Simulation summary

RuNbO4 (P21/c), (100) surface by r²SCAN => r2SCAN-calculated energy of nondissociative adsorption of H2 -0.56 eV
orthorhombic AgAlS2 (Pna2_1), (010) facet by r²SCAN => r2SCAN-calculated energy of nondissociative adsorption of H2 -0.09 eV
monoclinic Nb3Si5As (C2), (20-1) facet by r²SCAN => r2SCAN-calculated energy of nondissociative adsorption of H2 -0.52 eV
tetragonal Li2MgO2 (P4_2/nmc), (102) facet by r²SCAN => r2SCAN-calculated energy of nondissociative adsorption of H2 -0.08 eV
monoclinic BiW2O7 (P2/c), (100) facet by r²SCAN => r2SCAN-calculated energy of nondissociative adsorption of H2 -0.08 eV
ZnBe2Se3 (Cc), (010) surface by r²SCAN => r2SCAN-calculated energy of nondissociative adsorption of H2 -0.06 eV
cubic Ru3Ge4As3 (Im-3m), (211) facet by r²SCAN => r2SCAN-calculated energy of nondissociative adsorption of H2 -0.53 eV
cubic PbLu2S4 (Fd-3m), (111) facet by r²SCAN => r2SCAN-calculated energy of nondissociative adsorption of H2 -0.22 eV